Calculated properties

When SnCu2Zr2SiAs2 (P-4m2, #115) is calculated with r2SCAN, the electrons per atom (filled shells, As 4p) is 4.0 and the band centre from the Fermi level (filled shells, As 4p) is -4.37 eV. When AgHf3N (Cmcm, #63) is calculated with r2SCAN, the electrons per atom (filled shells, Hf 5d) is 2.9, the band centre from the Fermi level (filled shells, Hf 5d) is -2.32 eV, the electrons per atom (filled shells, Ag 4d) is 9.6, the band centre from the Fermi level (filled shells, Ag 4d) is -5.67 eV, the electrons per atom (filled shells, N 2p) is 4.1 and the band centre from the Fermi level (filled shells, N 2p) is -5.40 eV. We ran r2SCAN+rVV10 on Au2Se (Pn-3m, #224) and found that its electrons per atom (filled shells, Au 5d) is 9.6, its band centre from the valence band top (filled shells, Au 5d) is -2.21 eV, its electrons per atom (filled shells, Se 4p) is 4.5 and its band centre from the valence band top (filled shells, Se 4p) is -3.30 eV. When SrNb3O7N (Cm) is calculated with r2SCAN, the electrons per atom (filled shells, Nb 4d) is 2.6, the band centre from the valence band top (filled shells, Nb 4d) is -4.29 eV, the electrons per atom (filled shells, O 2p) is 4.9, the band centre from the valence band top (filled shells, O 2p) is -3.35 eV, the electrons per atom (filled shells, N 2p) is 4.1 and the band centre from the valence band top (filled shells, N 2p) is -1.77 eV. We ran r2SCAN on ZnCo2La (R-3m, #166) and found that its electrons per atom (filled shells, La 5d) is 2.4, its band centre from the Fermi level (filled shells, La 5d) is -2.19 eV, its electrons per atom (filled shells, La 4f) is 0.2, its band centre from the Fermi level (filled shells, La 4f) is -1.80 eV, its electrons per atom (filled shells, Co 3d) is 7.8 and its band centre from the Fermi level (filled shells, Co 3d) is -2.49 eV. When NiC2N4H2 (Pnnm, #58) is calculated with r2SCAN, the electrons per atom (filled shells, Ni 3d) is 8.3, the band centre from the valence band top (filled shells, Ni 3d) is -2.05 eV, the electrons per atom (filled shells, C 2p) is 2.0, the band centre from the valence band top (filled shells, C 2p) is -5.47 eV, the electrons per atom (filled shells, N 2p) is 4.0 and the band centre from the valence band top (filled shells, N 2p) is -5.00 eV. We ran r2SCAN on ZnSc3N (Cmmm, #65) and found that its electrons per atom (filled shells, Sc 3d) is 1.8, its band centre from the Fermi level (filled shells, Sc 3d) is -1.70 eV, its electrons per atom (filled shells, Zn 3d) is 9.9, its band centre from the Fermi level (filled shells, Zn 3d) is -6.66 eV, its electrons per atom (filled shells, N 2p) is 4.3 and its band centre from the Fermi level (filled shells, N 2p) is -4.27 eV. We ran r2SCAN on VAm6O12 (R-3, #148) and found that its electrons per atom (filled shells, Am 6d) is 1.2, its band centre from the Fermi level (filled shells, Am 6d) is -4.65 eV, its electrons per atom (filled shells, Am 5f) is 6.2, its band centre from the Fermi level (filled shells, Am 5f) is -1.09 eV, its electrons per atom (filled shells, V 3d) is 2.9 and its band centre from the Fermi level (filled shells, V 3d) is -4.30 eV.